DFT results

A nanosheet of Sn4Pb3GeSe8 was studied in DFT-LDA (remark: doubtful), where its energy of mixing from SnGeSe2 and SnPbSe2 as such sheets equals -2.942 meV/atom.